Calculated properties

With r²SCAN, we obtain for Al3SbTi12 (Pmmm) a minimum Ti–Ti interatomic distance of 2.54 Å, a closest Ti–Al contact distance of 2.84 Å and a closest Ti–Sb contact distance of 2.91 Å.
With r²SCAN, we obtain for AsGaSe2Y4 (P2/m) a closest Y–Ga contact distance of 2.85 Å, a closest Y–As contact distance of 2.87 Å and a closest Y–Se contact distance of 2.94 Å.
With r²SCAN, we obtain for B6C (R-3m) a closest B–C contact distance of 1.54 Å and a minimum B–B interatomic distance of 1.70 Å.
With r²SCAN, we obtain for Ni4P2U (P4_2/mnm) a closest Ni–P contact distance of 2.30 Å and a closest U–P contact distance of 2.79 Å.
With r²SCAN, we obtain for AgMnOTe (P4/nmm) a closest Mn–O contact distance of 2.03 Å and a closest Ag–Te contact distance of 2.83 Å.
With r²SCAN, we obtain for Co9La2Y (R-3m) a minimum Co–Co interatomic distance of 2.32 Å, a closest Y–Co contact distance of 2.95 Å and a closest La–Co contact distance of 3.00 Å.
Calculations on La2Pd4Sn3Zn (P-4m2) with r²SCAN yield a closest Pd–Sn contact distance of 2.61 Å, a closest Pd–Zn contact distance of 2.61 Å and a closest La–Pd contact distance of 3.45 Å.
With r²SCAN, we obtain for Mg5Pt4Y9 (P4/mmm) a closest Y–Pt contact distance of 2.82 Å, a minimum Mg–Mg interatomic distance of 3.17 Å and a closest Y–Mg contact distance of 3.28 Å.
With r²SCAN, we obtain for Ga2YZn4 (Cmmm) a minimum Ga–Ga interatomic distance of 2.43 Å, a closest Zn–Ga contact distance of 2.51 Å and a closest Y–Ga contact distance of 3.10 Å.
With r²SCAN, we obtain for Ba3Sr2Au2 (C2/m) a closest Sr–Au contact distance of 3.20 Å and a closest Ba–Au contact distance of 3.33 Å.
Calculations on CoTa2F12 (P-1) with r2SCAN+U+rVV10 yield a closest Ta–F contact distance of 1.84 Å and a closest Co–F contact distance of 2.02 Å.
Calculations on Cr2MnO4 (Pnma) with r2SCAN+U yield a closest Cr–O contact distance of 1.94 Å and a closest Mn–O contact distance of 2.24 Å.
With r²SCAN, we obtain for Br2CaH2O2Sr (P3m1) a closest O–H contact distance of 0.97 Å, a closest Ca–O contact distance of 2.41 Å, a closest Sr–O contact distance of 2.45 Å and a closest H–Br contact distance of 2.84 Å.
With r²SCAN, we obtain for SnY4Zn3 (R-3m) a closest Y–Zn contact distance of 2.95 Å and a closest Y–Sn contact distance of 3.16 Å.
Calculations on Au2IRb3 (I4/mmm) with r²SCAN yield a closest Rb–Au contact distance of 3.47 Å and a closest Rb–I contact distance of 3.57 Å.
With r²SCAN, we obtain for O4PY (Cmcm) a closest P–O contact distance of 1.53 Å and a closest Y–O contact distance of 2.27 Å.